Computed values

Calculations on YNbAl4 (F-43m, cubic) with r2SCAN yield a mean Bader basin volume (Y) of 15.2 Å³, a mean Bader basin volume (Nb) of 21.3 Å³ and a mean Bader basin volume (Al) of 17.6 Å³.
Calculations on Sc3TiCo2 (Cmcm) with r2SCAN yield a mean Bader charge (Sc) of 1.22 e, a mean Bader charge (Ti) of 0.73 e and a mean Bader charge (Co) of -2.19 e.